Task: estimate the r2SCAN meta-GGA result for MnCoSi4 (I4/m).
Answer: magnetic moment 0.14 μB per atom

Task: estimate the r2SCAN meta-GGA result for Au5Pd5Mn2 (C2/m).
Answer: magnetic moment 0.79 μB per atom

Q: What does HSE06 hybrid DFT give for Zn2SiS4 (I-42m)?
A: The magnetic moment is 0.00 μB per atom.

Task: estimate the r2SCAN+rVV10 result for SrGa4O7 (C2/c).
Answer: magnetic moment 0.00 μB per atom

Task: estimate the HSE06 hybrid DFT result for BWO (Aea2).
Answer: magnetic moment 0.00 μB per atom

Q: What does r2SCAN meta-GGA give for Ti9ScN9 (P-1)?
A: The magnetic moment is 0.00 μB per atom.

Q: What does r2SCAN meta-GGA give for SnRe5Ti6 (Immm)?
A: The magnetic moment is 0.00 μB per atom.

Task: estimate the r2SCAN meta-GGA result for SnNi2Sc6 (Immm).
Answer: magnetic moment 0.00 μB per atom